Computed values

1. ordered Hg0.5Zn0.5Se0.5Te0.5 (P3m1): HSE06 calculated E_g 0.24 eV
2. Pb3HgSe4 (P4/mmm): GFN1-xTB (tight binding) cell volume per atom 25.4 Å³ per atom
3. LaCl2Br (R-3m): r²SCAN+rVV10 enthalpy of formation -2.57 eV/atom
4. germanium disulfide (I4/mcm): HSE06 calculated E_g 0.00 eV; vs observed: GeS2 (amorphous): optical gap 3.07 eV (298 K, Tauc gap)